Sb$_3$S$_2$ (space group R$\bar{3}$m) by r2SCAN+rVV10 => crystallographic density D$_x$ 5.54 g/cc, energy relative to the most stable decomposition products 127 meV atom⁻¹, cohesive energy 2.99 eV/atom, electronic density of states at the Fermi level N(E$_F$) 0.51 per eV per atom
stannite CuZn$_2$GaSe$_4$ by r2SCAN+rVV10 => crystallographic density D$_x$ 5.47 g/cc, energy relative to the most stable decomposition products 4 meV atom⁻¹, cohesive energy 3.35 eV/atom
CdAlSbSe(01$\bar{1}$5) slab (space group R3m) by r2SCAN+rVV10 (remark: may be polar) => specific surface energy 0.8 J/m²
Y2Rh8BeGe12 (space group P-42m), no spin by DFT (r2SCAN) => enthalpy of formation -0.4 eV/atom
Y5Si2Sb2 (space group Cmce), (100) surface by DFT (r2SCAN) => specific surface energy 0.7 J/m²
Dy2Zr2O7 (space group Fd-3m) by DFT (r2SCAN) (remark: with most of the surface rearranged) => elongation of the crystal's equilibrium form 1, ECS flatness 1, largest {hkl} Wulff area fraction 86 %, Wulff-shape surface energy Σγ_hkl A$_{hkl}$/ΣA_hkl 1.17 J/m², formation energy of a 5 nm nanoparticle -3.676 eV/atom, particle sphericity from the Wulff construction 0.93
zircon-type ZrSiO$_4$ by DFT (r2SCAN) => net magnetic moment μ 0.0 μB/atom
CdI$_2$ (space group I$\bar{4}$2d) by r2SCAN+rVV10 => net magnetic moment μ 0.0 μB/atom
orthorhombic CaZrO3 (space group Pnma) by r2SCAN (on a learned potential's structures, which DFT didn't relax again where its forces were small, with any size correction from that potential's own relaxations) => interstitial Cu migration barrier along the lowest-energy path 0.484 eV
BaAl$_5$(21$\bar{3}$1) slab (space group P6/mmm) by DFT (PBEsol) => WF 3.6 eV
Sr$_2$AuSb (space group Fm$\bar{3}$m) by DFT (r2SCAN) => crystallographic density D$_x$ 6.69 g/cc, energy relative to the most stable decomposition products 18 meV atom⁻¹, cohesive energy 3.46 eV/atom
Gd$_3$InO$_6$ (space group Ia$\bar{3}$), $\mathrm{Vac_{O}}^{0}$ by DFT (r2SCAN) => net moment change per monovacancy (ΔM$_{vac}$) 0.00 μB
Sr$_7$MgAl$_{12}$O$_{24}$Se$_2$ (space group R3m) by DFT (r2SCAN) => crystallographic density D$_x$ 3.19 g/cc, energy relative to the most stable decomposition products 30 meV atom⁻¹, cohesive energy 6.04 eV/atom
HfZnAl (space group Cmmm) by DFT (r2SCAN) => average formation energy E$_f$ for a vacancy set 2.00 eV
TiGeSi (space group Cmcm), (151) surface by DFT (r2SCAN) => specific surface energy 1.4 J/m²
Nb16Be24Si8Br (space group P1), no spin by DFT (r2SCAN) => crystallographic density D$_x$ 5.49 g/cc, cohesive energy 5.04 eV/atom, electronic density of states at the Fermi level N(E$_F$) 0.259 per eV per atom
Ba2Pd5Ge4 (space group Cmce) by DFT (r2SCAN) => calculated band gap 0.0 eV
rhombohedral Al$_4$C$_3$ (space group R$\bar{3}$m) by QSGW with the vertex => bandgap E$_g$ (QSGW + vertex) 2.62 eV, smallest direct gap in vertex-corrected quasiparticle self-consistent GW 3.32 eV; vs experiment: band gap = 2.0 eV (approximate value)
Ti$_2$VO$_5$(10$\bar{1}$) slab (space group C2/c) by r2SCAN+U (remark: with the H2O split) => energy of adsorption of H$_2$O at a metal or metalloid ion site -2.27 eV
Ta$_5$W$_4$(112) slab (space group I4/mmm) by DFT (r2SCAN) => WF 4.5 eV
Nb3Zn3C (space group Fd-3m), (110) surface by DFT (r2SCAN) => specific surface energy 2.5 J/m²
AlS (space group R3m) by r2SCAN+D4 => atomic volume 22 Å^3/atom
Sc$_3$SnO(100) slab (space group P4/mbm) by DFT (r2SCAN) => specific surface energy 1.3 J/m²
MgRuSn2 (space group Fm-3m) by DFT (r2SCAN) => atomic volume 19 Å^3/atom